Simulation summary

Q: What does transition-state theory with Eckart tunneling on PBE0-D3(BJ)//ωB97X-D3(BJ) give for the formation of Ir(N(CH₃)₂)(CO)₃ and SiH₃Cl from IrCl(CO)₃ and SiH₃N(CH₃)₂ by gas-phase ligand exchange (remark: not checked against measurements)?
A: The log10 rate constant (cm3 molecule-1 s-1, 100 °C, high-P limit) is -21.5, the log10 rate constant (cm3 molecule-1 s-1, 200 °C, high-P limit) is -20.4, the log10 rate constant (cm3 molecule-1 s-1, 300 °C, high-P limit) is -19.6 and the log10 rate constant (cm3 molecule-1 s-1, 400 °C, high-P limit) is -19.0.

Q: What does HISS give for Fe_La in hexagonal La₂O₃ [P3̄m1] (net spin 7 μB at charge +2 and 6 μB at charge +1) (remark: such barriers missed their lab check, and real ones can be far lower)?
A: The Marcus-theory energy barrier to electron capture, initial charge +2 is 2.46 eV.

Task: estimate the r2SCAN+rVV10 result for the band of the rock of BH2 bonded to two Ge (mixed with the twist of BH2 bonded to two Ge; one mode per cell) at the reacting site after the step B2H6(g) → BH3* + BH3(g) (at two bonded surface atoms (bare Ge and bare Ge)) on H-terminated Ge(110) (apart from the reaction site) (1.4 nm² cell) (remark: not checked against measurements; the product may have lower forms).
Answer: IR intensity per cell with the field normal to the surface 0.2 km/mol

Q: What does r2SCAN+rVV10 give for polar orthorhombic (Pca21) ZrO2 with uncompensated vacancies on 1.56% of the O sites ((111) film at +2% biaxial strain, Zr32O63 cell, lowest unconstrained path found for polarization reversal in 32 formula units) (remark: not checked against measurements; the saddle is unconfirmed; a path that begins at a vacancy wasn't tried)?
A: The polarization switching barrier is 16.9 meV per formula unit.

Q: What does HSE06 at r2SCAN's lattice give for the As_B-Hᵢ associate in cubic BAs [F4̄3m] (charge -1, C3v symmetry, local vibrational mode: the highest of 2, mainly a stretch of As-H)?
A: The harmonic vibrational frequency (64-site supercell, single k-point) is 1817 1/cm.

Q: What does r2SCAN+rVV10 give for the etch step CHF3(g) → CF2 (near the surface, with no covalent bond to it) + F (on 1 Ti) + H (on 1 O), with the surface's Ti-O parted (CHF3 breaking its C-F bond) on clean anatase TiO₂ (001) slab (1.28 nm² cell) (remark: not checked against measurements; a higher saddle may lie on the way; other bonds change too; the saddle covers only a later part of the step; the surface is metastable, as it has a lower form)?
A: The forward activation barrier starting from the adsorbed reactant is 0.66 eV, the energy of the transition state relative to the isolated reactants is 0.07 eV and the highest overall barrier between any state and a later state on the energy profile is 0.66 eV.

Q: What does LDA give for Gd/F co-substituted polar orthorhombic Hf₀.₅Zr₀.₅O₂, Gd at 12.5% of the cation sublattice and F at 6.25% of the anion sublattice (stress-free, one quasi-random Hf14Zr14Gd4O60F4 cell) (remark: not checked against measurements)?
A: The Hill bulk modulus, BH is 221 GPa and the VRH shear modulus is 103 GPa.

Q: What does PBEsol on HSE06 geometries give for Coᵢ in α-Al₂O₃ (charge +2, spin 3/2, about Ci symmetry, nucleus: Al with 6 O at 1.81 to 2.08 Å, 2.84 Å from the atom with the most spin, mean of 2 alike)?
A: The ²⁷Al CQ is -2.60 MHz and the net spin within the atom's Voronoi cell is 0.001 electrons.

Q: What does r²SCAN give for a Zn atom (bonded to 4 O; to 5 O without the defect; 2.99 Å from the defect) at an O vacancy holding one H (charge -1; as H on metal; the missing O was bonded to 2 In and 2 Zn; nearest metals Zn at 1.9 Å, In at 2.2 Å, In at 2.3 Å, Zn at 2.3 Å and Zn at 3.0 Å) in a-InGaZnO (In:Ga:Zn = 3:1:1) (remark: such values missed their lab check; a learned potential made the glass; it may ionize in a larger cell; metals trap two of the electrons, and in HSE06 such forms are almost never as stable as charge +1)?
A: The ⁶⁷Zn C_Q is -17.3 MHz and the ηQ is 0.83.

Q: What does HSE06 on r2SCAN geometries give for an O atom (bonded to 1 In, 1 Ga and 1 Zn; 3.38 Å from the defect) at an O vacancy with one H 2.6 Å away (charge -1; as H on metal; the missing O was bonded to 1 In and 2 Ga; the metals nearest to the vacant site are Ga at 1.4 Å, In at 1.9 Å, Ga at 2.1 Å, Zn at 3.1 Å and Ga at 3.4 Å) in a-InGaZnO (In:Ga:Zn = 1:4:1) (remark: such values missed their lab check; a learned potential made the glass; metals trap two of the electrons, and in HSE06 such forms are almost never as stable as charge +1; the sign means little, as η is near 1)?
A: The oxygen-17 quadrupolar coupling C_Q is 5.47 MHz.

Task: estimate the r²SCAN result for Zn₂SnO₄ (P₄₁₂₂) with Si at 1.5×10²¹ cm⁻³ on 6.25% of Zn sites (periodic array of neutral dopants, site beside 4 O, at the undoped r2SCAN lattice, site symmetry 2, no spin-orbit coupling) (remark: not checked against measurements; another form is close in energy, and other methods may prefer it).
Answer: VBM shift upon doping, with host-core alignment -0.077 eV, unfolded spectral weight of the valence band maximum 86 %, silicon character of the valence band edge 0.0 %, host-core-aligned shift of the conduction band minimum (CBM) with doping -0.215 eV, Bloch character retained by the conduction band edge 96 % and Si share of the CB edge 1.5 %

Task: estimate the r2SCAN+rVV10 on r2SCAN geometries result for the recoil ejection of ZnCl from the surface of rearranged form of amorphous InGaZnO4 with OH, then modified (added HCl: 3.4 per nm²) (kick along the outward normal to the group ZnCl as a whole, which has 2 Zn-O bonds to the surface and whose Zn lies 1.08 Å below the highest atom, 1.16 nm² cell at 0 K) (remark: not checked against measurements; a learned potential made the glass).
Answer: unrelaxed removal energy of neutral ZnCl (all atoms fixed) 6.41 eV